Computed values

Within PET-OMat-S (machine-learned potential), BaYZn2Ge2 (#164) is found to have a bulk modulus of 53 GPa. In6TeSe3S4 (#1) was studied in PET-OMat-S (machine-learned potential), where its bulk modulus equals 37 GPa. Within PET-OMat-S (machine-learned potential), NaCaNi4In4 (P-1) is found to have a bulk modulus of 58 GPa. CaRh3Ge2 (#191) was studied in HSE06, where its bulk modulus equals 152 GPa. SrYCuSTe2 (#63) was studied in PET-OMat-S+D3(BJ) (machine-learned potential), where its bulk modulus equals 53 GPa. Within PBEsol, Au2CuSn3 (#182) is found to have a bulk modulus of 93 GPa. SrPtAl2Si (#107) was studied in PBEsol, where its bulk modulus equals 93 GPa. Within PET-OMAD-S (machine-learned potential), Au2Cu3Al2 (#12) is found to have a bulk modulus of 136 GPa. Hf2MoSi2 (#127) was studied in MACE-MPA-0 (machine-learned potential), where its bulk modulus equals 177 GPa. CaMgP2Te5Se (#1) was studied in MACE-MPA-0+D3(BJ) (machine-learned potential), where its bulk modulus equals 23 GPa. Within Stillinger-Weber (force field), HgZn3S3Se (#160) is found to have a bulk modulus of 82 GPa. Within PBEsol, Tl2HgBr4 (#12) is found to have a bulk modulus of 14 GPa. Within MACE-MPA-0 (machine-learned potential), Mg3Au2In2Ge2 (Cm) is found to have a bulk modulus of 50 GPa. Within r2SCAN, CrFe2Ni5 (#139) (remark: doubtful: it relaxed to a cell whose proportions differ from the given one's by over 8%) is found to have a bulk modulus of 177 GPa. FePt2Ni (C2/m) was studied in PBEsol, where its bulk modulus equals 242 GPa. Ti6NO2 (P-31m) was studied in PBEsol, where its bulk modulus equals 207 GPa. Within PET-OMat-S (machine-learned potential), SrCa3Pd4Cu2Ge6 (#8) is found to have a bulk modulus of 68 GPa. Within PET-OMat-S (machine-learned potential), Ti4CdCu (#59) is found to have a bulk modulus of 107 GPa. Pd3NiSi2Ge2 (#6) was studied in PET-OMat-S (machine-learned potential), where its bulk modulus equals 135 GPa. Within r2SCAN, CaTi2O4 (#63) is found to have a bulk modulus of 197 GPa. ScRuIn (#189) was studied in PBEsol, where its bulk modulus equals 126 GPa. rock-salt quicklime (#225) was studied in PBEsol, where its bulk modulus equals 116 GPa. In the lab, CaO (Fm-3m) shows a bulk modulus of 105.9 GPa (lime, adiabatic, ultrasonic). Ta6CrRu (I4/mmm) was studied in MACE-MPA-0 (machine-learned potential), where its bulk modulus equals 268 GPa. ordered Sr0.75Ca0.25O (#221) was studied in LDA, where its bulk modulus equals 109 GPa. Within PET-MAD-S 1.6 (machine-learned potential), Mo3WSb6 (Cm) is found to have a bulk modulus of 92 GPa. Zr4CoPt (P4/mcc) was studied in PBEsol, where its bulk modulus equals 141 GPa. Within PET-OMat-S (machine-learned potential), Cd4HgSSe4 (#44) is found to have a bulk modulus of 45 GPa. Within MACE-MPA-0 (machine-learned potential), Fe (Fm-3m) is found to have a bulk modulus of 64 GPa. In the lab, Fe (phase not stated) shows a bulk modulus of 168 GPa (single crystal, 77 K, from single-crystal elastic constants). Within PBEsol, KNaMnH6 (#216) is found to have a bulk modulus of 18 GPa. Within PBEsol, Ca3YHf2As6 (C2/m) is found to have a bulk modulus of 72 GPa. Within MACE-MPA-0 (machine-learned potential), Ta2Mn7FeCd2 (#6) is found to have a bulk modulus of 173 GPa. Mo5Al3 (#140) was studied in EAM (force field), where its bulk modulus equals 195 GPa.